Simulation summary

## Ba4Cu3FeO8 (P42/mmc)
r²SCAN+U results
formation energy: -2.05 eV per atom